Computed values

- CoBr2 (P-3m1): revPBE+D3 (remark: D3 may have made this false; of the electrons alone, at long wavelengths) optical index n 2.83, linear birefringence 0.714
- B1 CaO: BLYP (remark: of the electrons alone, at long wavelengths) optical index n 1.92, linear birefringence 0.000; vs lab value: refractive index = 1.837 (single crystal, at 589 nm, 298 K)
- B1 AgCl, r2SCAN-D4 optimized structure: DFT (r2SCAN) (remark: of the electrons alone, at long wavelengths) optical index n 2.14, linear birefringence 0.000; vs lab value: refractive index = 1.9803 (at 10000 nm, 297.05 K)
- PbO (P4/nmm): DFT (r2SCAN) (remark: of the electrons alone, at long wavelengths) optical index n 2.36, linear birefringence 0.0818; vs lab value: refractive index = 2.61 (litharge, average index, visible), size of the birefringence = 0.13 (litharge, at 671 nm, ordinary minus extraordinary index, Li light)